Calculated properties

Within r²SCAN+U, Tl4Ni7(PO4)6 (Cm) is found to have a stiffness coefficient c46 of 0.7 GPa.
Within DFT-r2SCAN, LaYMg2Au4 (R-3m) is found to have a 5d-projected local density of states at the Fermi level per eV per lanthanum atom of 1.21, a 4f-projected local density of states at the Fermi level per eV per lanthanum atom of 0.12, a 4d-projected local density of states at the Fermi level per eV per yttrium atom of 1.09 and a 5d-projected local density of states at the Fermi level per eV per gold atom of 0.063.
CsRb2NpBr6 (P21/c) was studied in r²SCAN+U, where its valence band edge splitting ΔE_v between spin channels equals 1.56 eV and its energy separation between the spin-up and spin-down conduction band minima equals 0.67 eV.
TiMnGe (P-62m) was studied in DFT-r2SCAN, where its stiffness coefficient c11 equals 210 GPa, its stiffness coefficient c12 equals 53.9 GPa, its stiffness coefficient c13 equals 82.8 GPa, its stiffness coefficient c33 equals 170 GPa and its stiffness coefficient c44 equals 93.3 GPa.